Simulation summary

We ran DFT (r2SCAN) on titanium-doped wurtzite Al$_{0.75}$Sc$_{0.25}$N (18.8% of the cation sites) with 6.25% compensating cation vacancies (zero stress, one Al$_{24}$Sc$_{12}$Ti$_9$N$_{48}$ special quasirandom structure (SQS)) and found that its static permittivity perpendicular to c (at fixed strain) is 11.25 and its static permittivity along c (at fixed strain) is 21.39.